Simulation summary

When an O atom (bonded to 1 In, 1 Ga and 1 Zn at 1.86 to 2.08 Å) in amorphous InGaZnO4 with a low mass density of 4.75 g cm⁻³ (defect-free, quenched sample 8) is calculated with r2SCAN (remark: such values missed their lab check; a learned potential made the glass), the quadrupole coupling C_Q of ¹⁷O is 6.10 MHz and the field-gradient asymmetry η is 0.24.
When an O atom (bonded to 2 In and 2 Zn; 2.27 Å from the defect) at interstitial H (charge +1; as a hydroxyl; nearest metals In at 2.4 Å, In at 2.5 Å, In at 2.6 Å, Ga at 3.1 Å and In at 3.1 Å) in amorphous In-Ga-Zn oxide (In:Ga:Zn = 3:1:1) is calculated with r2SCAN (remark: such values missed their lab check; a learned potential made the glass), the quadrupole coupling C_Q of ¹⁷O is -3.21 MHz and the field-gradient asymmetry η is 0.57.
When an O atom (bonded to 3 In and 1 Zn; to 2 In and 1 Zn without the defect; 2.54 Å from the defect) at interstitial H (charge -1; as H on metal; nearest metals Zn at 1.6 Å, In at 2.0 Å, In at 2.4 Å, Zn at 2.8 Å and Ga at 3.7 Å) in In-Ga-Zn oxide (amorphous, 2:1:1 metal atomic ratio) is calculated with HSE06 on r²SCAN geometries (remark: such values missed their lab check; a learned potential made the glass; usually not the lowest form at this charge; includes a lasting rearrangement of the glass), the quadrupole coupling C_Q of ¹⁷O is 3.60 MHz.
We ran HSE06 on r²SCAN geometries on an O atom (bonded to 1 Ga and 3 Zn; to 1 Ga and 2 Zn without the defect; 3.43 Å from the defect) at an O vacancy (charge +2; the missing O was bonded to 1 In, 1 Ga and 1 Zn; nearest metals Zn at 2.4 Å, In at 2.5 Å, Ga at 2.8 Å, Zn at 3.1 Å and Zn at 3.3 Å) in In-Ga-Zn oxide (amorphous, 1:3:2 metal atomic ratio) (remark: such values missed their lab check; a learned potential made the glass) and found that its quadrupole coupling C_Q of ¹⁷O is -2.85 MHz.
We ran HSE06 on r²SCAN geometries on an O atom (bonded to 2 Ga and 1 Zn; 2.37 Å from the defect) at interstitial H (charge +1; as a hydroxyl; nearest metals Ga at 2.5 Å, In at 2.7 Å, Ga at 2.8 Å, Zn at 2.8 Å and In at 2.9 Å) in amorphous In-Ga-Zn oxide (In:Ga:Zn = 2:2:1) (remark: such values missed their lab check; a learned potential made the glass) and found that its quadrupole coupling C_Q of ¹⁷O is 5.15 MHz.
When an O atom (bonded to 2 In and 2 Zn; 3.92 Å from the defect) at an O vacancy (charge +2; the missing O was bonded to 3 In and 1 Zn; nearest metals In at 2.1 Å, In at 2.2 Å, Zn at 2.4 Å, In at 2.8 Å and Zn at 3.5 Å) in In-Ga-Zn oxide (amorphous, 1:1:2 metal atomic ratio) is calculated with r2SCAN (remark: such values missed their lab check; a learned potential made the glass; includes a lasting rearrangement of the glass; the sign means little, as η is near 1), the quadrupole coupling C_Q of ¹⁷O is -2.48 MHz and the field-gradient asymmetry η is 0.93.
When an O atom (bonded to 2 Ga and 2 Zn at 1.84 to 2.09 Å) in In-Ga-Zn oxide (amorphous, 3:2:1 metal atomic ratio) (defect-free, quenched sample 1) is calculated with r²SCAN with semicore states (remark: such values missed their lab check; a learned potential made the glass), the quadrupole coupling C_Q of ¹⁷O is -2.47 MHz.
We ran HSE06 on r²SCAN geometries on an O atom (bonded to 3 Ga at 1.88 to 1.94 Å) in amorphous In-Ga-O with In:Ga = 1:2 (defect-free, quenched sample 1) (remark: such values missed their lab check; a learned potential made the glass) and found that its quadrupole coupling C_Q of ¹⁷O is 6.66 MHz.
When an O atom (bonded to 1 In and 2 Ga at 1.83 to 2.18 Å) in amorphous In-Ga-Zn oxide (In:Ga:Zn = 1:1:4) (defect-free, quenched sample 4) is calculated with r2SCAN (remark: such values missed their lab check; a learned potential made the glass), the quadrupole coupling C_Q of ¹⁷O is 4.87 MHz and the field-gradient asymmetry η is 0.63.